GGA-PBEsol gives HfZr2Fe6Al3 [Immm] a density of electronic states g(E) within roughly 0.4 eV on either side of the Fermi level of 1.016 states/eV per atom, a spin polarization near the Fermi level of -46.38 %, a VRH shear modulus G of 98.66 GPa, an isotropic Young's modulus in the Voigt–Reuss–Hill (VRH) scheme of 250.5 GPa, a max. Γ phonon freq. (computed cell) of 329.4 cm-1 and a maximum local spin moment of 0.506 μB.
HSE predicts that a Re dopant on a Sc site in rock salt scandium monoselenide (1 in 16) has a density of electronic states g(E) within roughly 0.4 eV on either side of the Fermi level of 0.419 states/eV per atom.